Compound, Case, Theory, Remark, Result
bare a-InGaZnO4, "band of the rock of CH3 bonded to Al (the higher in wavenumber of 2 such; one mode per cell) at the reacting site after the step AlMe2* → AlMe* + Me* (earlier: AlMe3 monomer dissociates at its bond to Me), lateral cell size 1.2 nm²", DFT-PBEsol, "not checked against measurements; one small patch, and a learned potential made the glass; the product may have lower forms; rough, from few k-points", "infrared intensity (per cell, summed over both in-plane directions) 19 km/mol"
"amorphous multicomponent oxide with In, Ga and Zn cations in a mole ratio of 2:3:1", "O atom (bonded to 2 In, 1 Ga and 1 Zn; 3.71 Å from the defect) at interstitial H (charge +1; as a hydroxyl; nearest metals Ga at 2.5 Å, Ga at 2.6 Å, Ga at 2.6 Å, Zn at 2.7 Å and In at 2.8 Å)", HSE06 on r2SCAN geometries, such values missed their lab check; a learned potential made the glass, quadrupole coupling C_Q of ¹⁷O 4.32 MHz
bare (110) face of InP, "reaction SbH3(g) → SbH2* + H* (dissociative adsorption; SbH2 goes to the In atom and H to the P atom) at two bonded surface atoms (bare In and bare P), periodic cell with a 1.47 nm² cross section", r2SCAN+rVV10, -, length of the new Sb-In bond in the product 2.82 Å; length of the new H-P bond in the product 1.42 Å
single N atom on free-standing graphene with a 5-7-7-5 (Stone-Wales) defect, at its landing spot on the sheet, r2SCAN+rVV10, bonds of the sheet break open, distance from the sheet's mid-plane 1.26 Å; Bader charge of N -1.12 e; magnetic moment in the PAW sphere of N 0.36 μB; shortest distance from the guest N to the sheet's C 1.34 Å; largest displacement of an atom of the sheet 1.42 Å; net spin moment 1 μB
sinoite (Si2N2O), "manganese atom occupying a silicon lattice site (Mn_Si), μ_tot(q = 0) = 3 μB, μ_tot(q = -1) = 4 μB", DFT-HSE06, such energies were too low in their lab check, vertical emission energy if radiative (electron capture at charge 0) 3.48 eV; vertical photoionization energy (electron release from charge -1) 5.41 eV; vertical emission energy if radiative (hole capture at charge -1) 1.19 eV; vertical photoionization energy (hole release from charge 0) 3.12 eV
amorphous Al2O3/amorphous InGaZn4O7 heterostructure, Al atom (bonded to 5 O at 1.75 to 2.08 Å; bonded to the added O; 2.1 Å into the amorphous Al2O3 from the interface) at interstitial O (charge -2; 0.3 Å into the amorphous Al2O3 from the interface) in a stack, HSE06 ΔSCF, atoms' shifts narrowly missed their lab check; one small model of the interface; includes a wider rearrangement of the stack; atoms move off their sites; the frozen core made Al's shifts 12% off in test molecules, core-level Al 2p binding-energy shift (relative to the mean line inside the amorphous Al2O3 without the defect) -0.54 eV
gas-phase dissociative ionization e⁻ + Pd(OH)(dmap) → Pd(dmap)⁺ + OH + 2 e⁻, dmap: 1-dimethylamino-2-propoxo, PBE0-D3(BJ)//ωB97X-D3(BJ), not checked against measurements, thermochemical threshold energy at 0 K 9.55 eV
Ta(CH3O)2(NH2)(ads) → Ta(CH3O)(NH2)(ads) + CH3O(ads) on ε-TaN(10-11) (N termination), -, rev-vdW-DF2, -, Ta-O distance in the transition state (breaking bond) 3.10 Å; magnitude of the transition state's imaginary frequency (rigid slab) 95 cm-1; net Bader charge on the adsorbate in the transition state 0.11 e; zero-point correction to the forward barrier -0.04 eV
a 5-atom Zn cluster on bare NiAl(110), unreacted with the surface, r2SCAN+rVV10, this method missed its lab check; the flat form isn't level, energy of the heaped or upright form less the flat-lying form 0.79 eV
Si-terminated ZrSi2(021) with subsurface interstitial B, "c < a < b setting, B coverage 1.6 nm⁻², lowest-energy site at depth ≤ 2.58 Å", r2SCAN+rVV10 on rescaled rev-vdW-DF2 geometries, "the same calculation in rev-vdW-DF2 missed its lab check on pure metals; metastable, as a structure with a displaced host atom lies lower", "absorption energy (B taken from gaseous BH3 minus 3/2 H2, negative if exothermic) 0.21 eV; energy relative to B on the surface 0.96 eV"
"amorphous multicomponent oxide with In, Ga and Zn cations in a mole ratio of 1:3:2", "Zn atom (bonded to 4 O; 3.75 Å from the defect) at interstitial H (charge +1; as a hydroxyl; nearest metals Ga at 2.3 Å, Ga at 2.4 Å, Zn at 2.5 Å, Zn at 2.9 Å and Ga at 3.1 Å)", DFT-r2SCAN, "not checked against measurements; a learned potential made the glass; includes a lasting rearrangement of the glass; without the cell's charged background, about 0.2 eV higher per unit of positive charge; with the core hole its sign may differ", initial-state Zn 1s binding-energy shift (relative to its element's mean in the defect-free film) 0.62 eV; initial-state Zn 1s binding-energy shift (relative to the same atom without the defect) -0.04 eV
substitutional Ir at the Si site 4.4 Å below the Co/Si-terminated CoSi(100) surface, -, rev-vdW-DF2, this method missed its lab check on pure metals; the clean slab may be magnetic, "substitution energy (Ir taken from solid Ir, Si returned to solid Si) 2.50 eV"
"(2×2)-O/Ru(0001) (0.25 ML, hcp hollow)", "W atom (in F5W; bonded to 5 F, and to O of the surface) of the adsorbed product of the step WF6 → WF5* + F*, at a coverage of 0.99/nm²", RPBE ΔSCF on r2SCAN+rVV10 geometries, not checked against measurements; the product may have lower forms; less sure for a transition metal in a compound, "core-level W 4f7/2 binding-energy shift (relative to W bonded to 6 F in gaseous WF6, after adding the adsorbate-free surface's work function) -5.83 eV"
diamond (C), "sodium interstitial defect (Na_i), 1E20 defects/cc, defect charge -1, free-carrier scattering off", r2SCAN + T-matrix and Boltzmann transport, this method missed its lab check on dopants that give free carriers, mean phonon-defect scattering rate (4 THz) 2.2 ns⁻¹; mean phonon-defect scattering rate (6 THz) 22 ns⁻¹; mean phonon-defect scattering rate (8 THz) 270 ns⁻¹; mean phonon-defect scattering rate (12 THz) 220 ns⁻¹; mean phonon-defect scattering rate (16 THz) 220 ns⁻¹; mean phonon-defect scattering rate (24 THz) 210 ns⁻¹
amorphous In-Ga oxide (In:Ga = 3:1), "O atom (bonded to 3 In and 1 Ga at 2.04 to 2.18 Å), defect-free, quenched sample 7", HSE06 on r2SCAN geometries, such values missed their lab check; a learned potential made the glass, quadrupole coupling C_Q of ¹⁷O 1.19 MHz
bare Ag(111), "ordered monolayer of the alcohol C4H10O (R-OH → RO* + ½ H2, R = butyl), 3.97 molecules per nm², 2 per cell", optB88-vdW on rev-vdW-DF2 geometries, not checked against measurements, "reaction energy per molecule (from the uncoated surface and the gas, negative if favourable) -0.21 eV"